Calculated properties

r2SCAN meta-GGA predicts that LaGaF (space group No. 166) has an energy of formation of -2.39 eV/atom.

r²SCAN+rVV10 predicts that C24H23BrO3 (space group No. 1) has an energy of formation of -0.14 eV/atom.